When monoclinic GaAl₂Cr₆B₆ (space group C2/m) is calculated with r2SCAN meta-GGA (remark: doubtful: it includes the strain energy of another functional's geometry), the energy of formation is -0.32 eV per atom.

When WMo2S5Te (space group P3m1) is calculated with rev-vdW-DF2 (remark: without LO-TO splitting), the top optical phonon is 450 cm⁻¹.